Formula; Space group; Case; Functional; Remark; Result
RaSn2; P-3m1, no. 164; -; DFT (r2SCAN); -; theoretical electronic band gap 0.00 eV
Hf2TiTaAl3; P6mm; -; DFT (r2SCAN); -; average volume per atom 17.6 Å^3/atom
CuHgGaTe3; Cm, no. 8; -; hybrid DFT (HSE06); -; theoretical electronic band gap 0.49 eV
MgNiO2; P4/nmm; temperature: 300; Boltzmann equation in PET-OMat, on a structure that the potential relaxed and DFT didn't; -; "fraction of the scattering of heat-carrying phonons arising from four-phonon (4ph) processes at 300 K in a Boltzmann transport calculation with a machine learning interatomic potential (MLIP) 5.6 %; Λ50 at 300 K (phonon BTE, MLIP) 102.7 nm; aa component of the lattice thermal conductivity tensor at 300 K (phonon Boltzmann equation, ML interatomic potential) 19.58 W/(m·K); BTE-calculated LTC along the b axis at 300 K using a machine-learning force field (MLFF) 19.58 W/(m·K); c-axis phonon thermal conductivity κph at T = 300 K (Boltzmann transport equation, MLFF) 21.64 W/(m·K)"
LiNbTcBi; F-43m, no. 216; carriers: holes; PBEsol, with HSE06's band energies; -; "mobility of holes along the most favourable axis, computed using full matrix elements 250 cm² V⁻¹ s⁻¹; μ(m*_DOS/m0)^(3/2) for holes 310 cm² V⁻¹ s⁻¹; hole transport lifetime τtr 67 fs; absolute value of the Seebeck coefficient S at p = 10¹⁸ cm⁻³ (p-type, same model) 480 μV/K; acoustic scattering fraction of the p-type resistivity ρac/ρ (nearest 5%) 25 %; HSE06 valence-band density-of-states mass 1.15 m_e"
Cd2SnGeP4; I-4; -; DFT (r2SCAN); -; heat of formation -0.17 eV atom⁻¹
AlSiCN; Pmn21, no. 31; -; DFT (r2SCAN); -; average volume per atom 10.4 Å^3/atom
MgHfO2F2; Cmmm, no. 65; -; hybrid DFT (HSE06); -; "theoretical minimum vertical gap between the valence and conduction bands 6.86 eV; theoretical SOC-corrected band gap 6.70 eV"
Zr4TaN7; C2/m; -; hybrid DFT (HSE06); -; heat of formation -1.53 eV atom⁻¹
Hg3CdO4; P-43m; (110) surface; DFT (r2SCAN); -; surface energy per unit area 0.38 J m⁻²
Ti7Ta; Amm2, no. 38; -; DFT (r2SCAN); the magnetic order is undecided; "max. atomic moment 0.48 μ_B; spontaneous magnetization 0.00 T; abs(P(EF)) 0.00 %; magnetic energy difference ΔE = E_other − EFM (lowest-energy other order) -3.9 meV per magnetic atom"
Ga(SeO4)F; Pnma; -; hybrid DFT (HSE06); -; theoretical electronic band gap 4.90 eV
AcTiO3 (101) surface; Pnma, no. 62; -; DFT (r2SCAN); -; surface energy per unit area 1.24 J m⁻²
VCoGe; Pnma, no. 62; -; DFT (r2SCAN); -; "mass per unit volume 7.79 g/cm3; decomposition energy (negative if stable) 97 meV/atom; E_coh 4.70 eV atom⁻¹; density of states at the Fermi energy 0.25 per eV per atom"
Mg2SbN; P63/mmc, no. 194; -; DFT (r2SCAN); -; magnetization M 0.00 μ_B/atom
Pt2Ga2Al (0001) surface; P-3m1, no. 164; -; DFT (r2SCAN); -; work function φ 4.52 eV
RbHgZnF6; P42/mmc, no. 131; -; DFT (r2SCAN); -; "mass per unit volume 5.29 g/cm3; decomposition energy (negative if stable) 44 meV/atom; E_coh 2.99 eV atom⁻¹; density of states at the Fermi energy 0.29 per eV per atom"
Ti2O2Te; P42/nmc; -; r²SCAN+U; -; "max. atomic moment 0.69 μ_B; spontaneous magnetization 0.27 T; magnetic energy difference ΔE = E_other − EFM (lowest-energy other order) 4 meV per magnetic atom"
Cs2Cd(SeO3)2; R-3m; -; hybrid DFT (HSE06); -; "theoretical minimum vertical gap between the valence and conduction bands 5.41 eV; theoretical SOC-corrected band gap 5.19 eV; mass per unit volume 5.00 g/cm3; decomposition energy (negative if stable) 0 meV/atom"
MgNb6O16; Cm, no. 8; -; DFT-PBEsol; -; magnetization M 0.00 μ_B/atom
MoF3; P6322; temperature: 300; r²SCAN+U; -; "four-phonon contribution to the total scattering rate of heat-carrying phonons at 300 K (BTE, r2SCAN+U) 12.0 %; r2SCAN+U BTE phonon MFP at 50% thermal conductivity accumulation at 300 K 34.1 nm"
CaAs2O6; Pnma, no. 62; wavelength: 193, thickness: 2000, diameter: 80, bias: 5, gap: HSE06, bands: semilocal; HSE06, with r²SCAN's spin-orbit correction; -; theoretical bandgap of the photodiode absorber 3.49 eV
Na4Zn3V3O12Cl; P-43n, no. 218; -; G0W0 with the Bethe-Salpeter equation (from r²SCAN); -; "theoretical optical bandgap at the G0W0/BSE level 3.94 eV; lowest direct excitonic transition energy from G₀W₀ and the Bethe–Salpeter equation 3.94 eV; theoretical Eb of the optical-gap exciton 2.25 eV"
LuHfB4 (10-12) surface; P6/mmm, no. 191; -; DFT (r2SCAN); -; work function φ 3.82 eV
TiFeRuSi; P4/nmm; -; DFT (r2SCAN); -; theoretical electronic band gap 0.28 eV
NaAgTa2O6; R3, no. 146; -; DFT (r2SCAN); -; average volume per atom 12.0 Å^3/atom
V2MoN3 (10-12) surface; P-6m2, no. 187; -; DFT (r2SCAN); -; surface energy per unit area 2.67 J m⁻²
Cs2PbSnBi2; Pnma, no. 62; -; DFT (r2SCAN); -; "mass per unit volume 5.56 g/cm3; E_coh 2.37 eV atom⁻¹"
MoNCl; P21/m, no. 11; -; DFT (r2SCAN); -; heat of formation -0.74 eV atom⁻¹
Li3MgHf12N16; Im-3m; -; DFT (r2SCAN); -; heat of formation -1.81 eV atom⁻¹
antiperovskite Ba3SnO; Pm-3m; (110) surface; r²SCAN+rVV10; -; work function φ 1.70 eV
Li2Zr4N5; P-3m1; -; DFT (r2SCAN); -; magnetization M 0.00 μ_B/atom